Computed values

Formula & System & Theory & Remark & Result \\
\hline
reaction Al(hfac)(CH3)2* → Al(CH3)2* + hfac* on Ru(0001) & hfac: hexafluoroacetylacetonate & harmonic transition-state theory on optB88-vdW//rev-vdW-DF2 & the same calculation in rev-vdW-DF2 missed its lab check on barriers; only an estimate, as no saddle converged; further bonds break past the saddle & log10 of the forward rate constant in s⁻¹ at 200 °C 4.3; log10 of the forward rate constant in s⁻¹ at 300 °C 6.0; log10 of the forward rate constant in s⁻¹ at 400 °C 7.3; log10(k_rev/s⁻¹) at 300 °C, per site at unit coverages 11.7; log10 of the reactive sticking coefficient at 300 °C 0.0 \\
CNC* dissociation into CN* and C* on Co(0001) & - & harmonic transition-state theory on RPBE//rev-vdW-DF2 & - & log10 of the forward rate constant in s⁻¹ at 200 °C 8.6; log10 of the forward rate constant in s⁻¹ at 300 °C 9.5; log10 of the forward rate constant in s⁻¹ at 400 °C 10.1; log10(k_rev/s⁻¹) at 300 °C, per site at unit coverages 4.5 \\